First-principles data

formula; system; method; remark; Ead (negative values indicate attraction to the surface) [eV]
MoO₂Cl₂ adsorbed on hydroxylated m-HfO₂(1̄11), 2.3 terminal + 2.3 bridging OH nm⁻²; molecular adsorbate, areal density 0.76 nm⁻²; r2SCAN+rVV10; not checked against measurements; -2.41